Computed values

Task: estimate the PET-OMat-S (machine-learned potential) result for MoTi3C2As2 [P3m1, trigonal].
Answer: elastic constant C44 148.7 GPa, Poisson's ratio (Hill average) 0.252, longitudinal speed of sound in a polycrystal 7.062 km/s, transverse speed of sound in a polycrystal 4.069 km/s and elastic Debye temperature 567.9 K

Task: estimate the PBEsol result for Na2K2SSe [P4mm, tetragonal].
Answer: shear modulus (Hill average) 13.13 GPa, Young's modulus (Hill average) 33.25 GPa, elastic constant C11 44.80 GPa, elastic constant C12 6.49 GPa and elastic constant C13 17.82 GPa